Calculated properties

According to r2SCAN, a Zn atom (bonded to 4 O; to 5 O without the defect; 2.64 Å from the defect) at an O vacancy (charge 0; the missing O was bonded to 1 In, 1 Ga and 2 Zn; nearest metals Ga at 1.6 Å, Zn at 1.8 Å, In at 2.2 Å, Zn at 2.6 Å and Ga at 3.5 Å) in underdense amorphous InGaZnO4 of density 5.53 g/cm³ (remark: such values missed their lab check; a learned potential made the glass) has a C_Q(⁶⁷Zn) of -13.8 MHz and an asymmetry ηQ of the quadrupole coupling tensor of 0.50.